First-principles data

At the r²SCAN level, Mn2FeGa (Cmcm) shows a mass per unit volume of 7.40 g cm⁻³, an atomisation energy per atom of 3.60 eV per atom and a N(E_F) of 0.64 per eV per atom. According to r2SCAN+D4, PtC2O2Cl2 (Cmcm) has a mass per unit volume of 3.23 g cm⁻³ and an E_hull (compound itself excluded from the hull) of 111 meV per atom.